Calculated properties

| Crystal | Symmetry | Case | Method | Theoretical bandgap energy [eV] | measured |
|---|---|---|---|---|---|
| HfSnS4 | P3m1 | fixed SnPtS4 cell | HSE06@PBE | 1.42 | - |
| LuNaS2 | R-3m | uniaxially strained by +1.5% along [1-100] | DFT (PBEsol) | 2.09 | - |
| TiZnO3 | Pna21 | - | DFT (PBEsol) | 2.79 | TiZnO3 (R-3): band gap = 3.06 eV |
| Mg3ZnO4 | P4/mmm | at 2.5 GPa | hybrid DFT (HSE06) | 4.56 | - |